At the PET-OMAD-S (machine-learned potential) level, Pt<sub>2</sub>Ru<sub>2</sub>GeSi<sub>3</sub> in Pm (-3% (001) biaxial strain) shows a volume of 13.8 Å³/atom.

At the DFT (PBEsol) level, antiperovskite Fe<sub>3</sub>GaC (FM) shows a density of states within about 0.4 eV of the Fermi level of 0.949 states/eV per atom, a spin polarisation near the Fermi level of -40.23 % and a largest spin moment on one atom of 1.090 μB.

According to DFT (PBE), ordered Mg<sub>0.125</sub>Zn<sub>0.875</sub>O in Pm (+0.8% (010) biaxial strain) has a calculated smallest direct gap of 0.937 eV.

At the revPBE level, MnFePtNi in Pmmm (-1% (100) biaxial strain) (remark: not the ground state) shows a calculated band gap of 0.00 eV.

According to MACE-MPA-0 (machine-learned potential), ordered AlP<sub>0.5</sub>Sb<sub>0.5</sub> in R3m has a lowest optical phonon at the zone centre (negative if imaginary) of 75.75 cm⁻¹.

At the DFT (PBEsol) level, FeNiCdPb in P4mm shows a net moment of 0.65 μB/atom.

According to optB88-vdW, HfVN<sub>2</sub> in P-6m2 has an elastic constant C13 of 143.4 GPa, an elastic constant C33 of 593.6 GPa, an elastic constant C44 of 112.1 GPa, a Poisson's ratio (Hill average) of 0.274, a longitudinal speed of sound in a polycrystal of 6.676 km/s and a transverse speed of sound in a polycrystal of 3.725 km/s.

At the HSE06 hybrid DFT level, a sheet of WMoSe4 (+1% biaxial strain in its plane) shows a calculated smallest direct gap of 1.850 eV.

According to SevenNet-0 (machine-learned potential), NbVO<sub>4</sub> in I4<sub>1</sub>md (remark: without LO-TO splitting) has a top optical phonon of 721 cm-1.

At the GFN1-xTB (tight binding) level, Mo<sub>3</sub>VSe<sub>8</sub> in Pmm2 (remark: doubtful: it relaxed to a cell whose proportions differ from the given one's by over 8%) shows a density of states within about 0.4 eV of the Fermi level of 0.527 states/eV per atom.

At the rSCAN level, ordered Ge<sub>0.5</sub>Si<sub>0.5</sub>N in R3m shows a hole mass (harmonic mean over directions) of 0.927 m_e.

According to rev-vdW-DF2, Zn3GeO4 in R3m (+1% biaxial strain in the (0001) plane) has a volume of 12.7 Å³/atom.